First-principles data

Bi3Te2S2 (C2/m) was studied in r²SCAN+rVV10, where its magnetization M equals 0.0 μB per atom.
Within r²SCAN+U, Y6Cu11O24 (P-1) (remark: the magnetic order is undecided) is found to have a largest atomic magnetic moment of 0.63 μB, a volume magnetization μ0M of 0.03 T and an energetic preference for ferromagnetism over the lowest-lying alternative ordering of -1 meV per magnetic atom.
Within r²SCAN, La2CuAu2 (C2/m) is found to have a modulus of rigidity of 13 GPa and a Young modulus of 37 GPa.
Within r²SCAN, La4Os6O19 (I23) is found to have a magnetization M of 0.1 μB per atom.